crystal & space group & theory & remark & energy of formation [eV/atom] \\
\hline
Pd$_{2}$KAs$_{2}$ & P4/mmm & PET-OMat-S (machine-learned potential) & - & -0.40 \\
Al$_{2}$AsSb & P3m1 & GGA-PBEsol & - & -0.24 \\
RhCu2Al3 & Fmm2 & r2SCAN meta-GGA & doubtful: it includes the strain energy of another functional's geometry & -0.31 \\
Sn$_{2}$GeTe$_{3}$ & P-3m1 & GGA-PBE & - & -0.21 \\
γ-tritin tetranitride & - & GGA-PBE & doubtful: it includes the strain energy of another functional's geometry & 0.18 \\
InSc$_{2}$N$_{3}$ & P-3m1 & GGA-PBE & doubtful: it includes the strain energy of another functional's geometry & -1.13 \\
V$_{2}$SeS & P-6m2 & GGA-PBE & not the ground state & -0.63 \\
TaTbSrBaO$_{6}$ & F-43m & GGA-PBE & - & -3.12 \\